ZB gallium arsenide, Cr on the Ga site (Cr(Ga)), charge -1, spin 2, about Cs symmetry, nucleus: As with 3 Ga at 2.41 to 2.44 Å and 1 Cr at 2.49 Å, 2.49 Å from the atom with the most spin, mean of 2 alike by r2SCAN on HSE06 geometries => quadrupole coupling eQVzz/h of ⁷⁵As -96.1 MHz, net spin on the atom (in its Voronoi cell) -0.026 electrons
monoclinic gallium oxide, As on the Ga site (As(Ga)), charge +1, spin 1/2, on the Ga site with 4 O at a mean 1.84 Å, about Cs symmetry, nucleus: As with 4 O at 1.77 to 1.92 Å, part of the defect and with the most spin by hybrid DFT (HSE06) (remark: this charge is never the stable one) => quadrupole coupling eQVzz/h of ⁷⁵As -45.3 MHz, field-gradient asymmetry η 0.70, net spin on the atom (in its Voronoi cell) 0.323 electrons, net s spin on the atom (in its PAW sphere) 0.191 electrons, net p spin on the atom (in its PAW sphere) 0.052 electrons, net d spin on the atom (in its PAW sphere) 0.008 electrons